MgHfO₃ (I4/mcm, no. 140) | HSE06 | computed minimum direct band gap 3.577 eV
W₂MoN₃ (R32, no. 155), R32 ordering, 58% unlike pairs | r2SCAN (remark: doubtful: it includes the strain energy of another functional's geometry) | energy difference ΔE with respect to the R32 arrangement having 67% dissimilar-atom pairs -1.179 meV atom⁻¹
RuPtCu₂Al₈ (C222, no. 21), (001) plane strained biaxially by -0.75% | r2SCAN | distance from Al to its farthest first-shell neighbor 3.274 Å | εzz (z normal to the (001) plane) 0.725 %
ordered Sn₀.₅Si₀.₅S₂ (I4̄, no. 82) | PBE+D3(BJ) (remark: doubtful: it includes the strain energy of another functional's geometry) | ΔHf -0.60 eV/atom